Simulation summary

HSE06-D3(BJ)//r²SCAN+rVV10 predicts that the reaction O-H* + WF6 → O-WF5* + HF on amorphous Al2O3 with 7.2 OH/nm² (1.11 nm² of surface per supercell) (remark: not checked against measurements; one patch of a glass that a learned potential made; other bonds change too; the slab has a lower form) has a reaction energy (from the separated reactants to the adsorbed products) of -1.16 eV, a reaction energy (from the separated reactants to the separated products) of -0.47 eV and a desorption energy of the gaseous product of 0.69 eV.

DFT-r2SCAN predicts that GaN (space group P6_3mc) doped with 9.2×10²⁰ cm⁻³ of Se replacing 2.08% of the N atoms (periodic charge-neutral doping, pristine r2SCAN lattice constants) (remark: not checked against measurements) has a change from spin-orbit coupling in the Fermi level's depth in the band (undoped host with as many electrons in rigid bands) of 0.000 eV.

PBEsol on rescaled r²SCAN geometries predicts that the F–vacancy complex in Cu (copper) in Fm-3m, No. 225 (remark: not checked against measurements; it has a very soft mode at the vacancy, so its vibrations are rough) has a log10 of the vacancies per host atom needed to trap half of the F (100 °C) of -32.6, a log10 of the vacancies per host atom needed to trap half of the F (400 °C) of -19.0 and a log10 of the vacancies per host atom needed to trap half of the F (800 °C) of -12.7.

LDA on r²SCAN+rVV10 geometries predicts that the 180° wall between polar domains on the (10-10) plane of wurtzite ZnSe (zigzag 180° wall with IDB* atomic structure, +3% biaxial strain ⊥ Ps) (remark: not checked against measurements) has a wall energy of 117.5 mJ/m² and a barrier for the whole wall to move one step of 215.7 mJ/m².

transition-state theory on r²SCAN+rVV10 predicts that the reaction MoOCl4 → MoCl4* + O* at a full inhibitor layer of butanal (bound by butanal → C4H7O* + ½ H2; 5.9 per nm²) on bare Mo(110) (1.54 nm² cell, gas at 10 Pa) (remark: not checked against measurements; an unconfirmed saddle; each molecule is taken to wait as the bound ion; its electronic state is in doubt; the adsorbed precursor is ionized, so this holds only at about one per cell; with estimated vibrations) has a Arrhenius activation energy of the reaction from the adsorbed state (400 °C) of 1.95 eV, a log10 of the prefactor of the reaction from the adsorbed state in s⁻¹ (400 °C) of 12.2, a log10 of the rate constant of the reaction from the adsorbed state in s⁻¹ (400 °C) of -2.3 and a log10 of the forward rate per site in s⁻¹, ignoring the reverse reaction (400 °C) of -2.3.

DFT-PBEsol gives the 180° domain wall on (010) in polar orthorhombic (Pca21) ZrO2 (with the tetragonal pattern reversed and the polar layers shifted by half a cell) (remark: not checked against measurements; the cell's two walls differ) a wall energy of 293.7 mJ/m² and a barrier for the whole wall to move one step (with oxygen staying in its cation tetrahedron) of 328.3 mJ/m².

scalar-relativistic CCSD(T) gives an isolated pair of neutral Mn and Tl atoms (lowest electronic state found, relative to the separate atoms) (remark: not checked against measurements) an interaction energy (0.3 Å apart) of 11115.8 eV, an interaction energy (0.35 Å apart) of 7351.8 eV, an interaction energy (0.8 Å apart) of 459.7 eV and an interaction energy (0.9 Å apart) of 285.2 eV.

r²SCAN+rVV10 predicts that tetragonal (P42/nmc) ZrO2 with Ge on 12.5% of the cation sites, the dopants occupying adjacent cation planes in turn, normal to the c axis of the polar phase (Zr28Ge4O64 supercell, cell shape and volume relaxed to zero stress) has a mean Born effective charge of Ge of 3.98 e, a mean Born effective charge of Zr of 5.40 e and a mean Born effective charge of O of -2.61 e.